Calculated properties

[hybrid DFT (HSE06)] AlGa₃In₃As₇ (R3m, No. 160), cell parameters taken from In₃Ga₃AlP₇: calculated electronic band gap = 1.34 eV
[DFT (r2SCAN)] GaInAs₂ (Cmmm, No. 65): calculated electronic band gap = 0.39 eV; vs expt.: Ga0.5In0.5As (alloy, F-43m): band gap = 0.72 eV (polycrystal, 300 K, direct, n = 5e16 to 2.5e18 cm-3, photoconductivity)
[HSE06+D3(BJ)] Pt₂ZrS₅Se (P3m1, No. 156), cell parameters taken from TiPt₂S₅Se: calculated electronic band gap = 0.15 eV
[TPSS] W₂SiGe (Pmmm, No. 47), cell parameters taken from Ti₂SiGe: calculated electronic band gap = 0.00 eV